{"formula": "AlGa2InS6", "sg": "R3", "xc": "r²SCAN", "crystallographic density Dx [g/cc]": 4.163, "average nearest-neighbor distance [Å]": 2.402, "lattice parameter a [Å]": 6.231, "unit-cell parameter c [Å]": 16.86, "average distance from Ga to its 6 nearest neighbors [Å]": 2.480, "average distance from In to its 6 nearest neighbors [Å]": 2.619}
{"formula": "Co4GeSi5Zr6", "sg": "Cm", "xc": "PBEsol", "lattice parameter a [Å]": 9.901, "lattice parameter b [Å]": 3.829, "unit-cell parameter c [Å]": 12.93}
{"formula": "CMo3N3Ti", "sg": "P3m1", "case": "neutral vacancy on the Mo sublattice (V_Mo) (site 2 of 3), supercell size: 32 atoms", "xc": "r²SCAN", "average outward breathing displacement of the defect's nearest neighbours [Å]": 0.078, "greatest distance moved by any host atom [Å]": 0.292}
{"formula": "CaO6SrWZn", "sg": "Pc", "xc": "vdW-DF-C09", "conduction-band effective mass [m₀]": 2.00}
{"formula": "LaNaTe2(10-10) slab", "sg": "R-3m", "case": "5.3-Å-thick slab", "xc": "vdW-DF-C09", "electron affinity [eV]": 3.8}
{"formula": "CsCl-type rhodium aluminide", "case": "Rh-site Ir (Ir_Rh), sublattice concentration 1/16", "xc": "PBE", "lattice parameter a [Å]": 3.002, "⟨d⟩ from the doped site to its 8 NNs [Å]": 2.603, "volume change per atom [%]": 0.101}
{"formula": "scandium aluminate (ScAlO3)", "sg": "R3c", "xc": "r²SCAN", "remark": "doubtful: it includes the strain energy of another functional's geometry", "E_form [eV per atom]": -3.5}
{"formula": "Al5As3PSb", "sg": "R3m", "xc": "r²SCAN", "mean atomic volume [Å3/atom]": 24}
{"formula": "SnSi6C7", "sg": "R3m", "xc": "PET-OMat-S (machine-learned potential)", "E_form [eV per atom]": 0.0}
{"formula": "Mo3N2Ti", "sg": "Imm2", "xc": "PBE", "E_form [eV per atom]": -0.6}
{"formula": "A15 IrV3", "sg": "Pm-3n", "case": "neutral antisite vanadium on the Ir sublattice, supercell size: 32 atoms, chemical potential limit: V-rich", "xc": "r²SCAN", "energy of formation [eV]": -0.3}
{"formula": "CuSi2Zr", "sg": "P4/nmm", "xc": "AM05", "electronic DOS in a window of about ±0.4 eV centered on the Fermi energy [states/eV per atom]": 0.383}
{"formula": "1T-PtSSe", "xc": "optB88-vdW", "remark": "doubtful: it relaxed to a cell whose proportions differ from the given one's by over 8%", "electronic DOS in a window of about ±0.2 eV centered on the Fermi energy [states/eV per atom]": 0.081}
{"formula": "clinocervantite (antimony tetroxide)", "case": "(001) facet, 14.3-Å-thick slab", "xc": "MACE-MPA-0 (machine-learned potential)", "surface formation energy [J/m²]": 1.2}
{"formula": "AlGa3N2P2(010) slab", "sg": "Cm", "case": "5.3-Å-thick slab", "xc": "r²SCAN", "average nearest-neighbor distance [Å]": 1.992, "slab thickness between the outermost nuclei [Å]": 4.237, "shortest interatomic contact [Å]": 1.793}
{"formula": "sodium molybdate (Na2MoO4)", "sg": "I41/amd", "xc": "r²SCAN", "lattice parameter a [Å]": 6.400, "unit-cell parameter c [Å]": 9.058}